| Compound | Space group | Functional | Bulk modulus [GPa] |
|---|---|---|---|
| V₃SiC | Cmcm | r2SCAN | 230 |
| CoPt₃O₆ | Cmmm | r2SCAN+U | 221 |
| CdIn₂Se₂S₂ | F4̄3m | r2SCAN+rVV10 | 69 |
| Hf6NiGa2 | P-62m | r2SCAN | 128 |